DFT results

Calculations on Li2CuBrCl2 (space group Cmc21, No. 36) with r²SCAN yield an average volume per atom of 21.3 Å³/atom.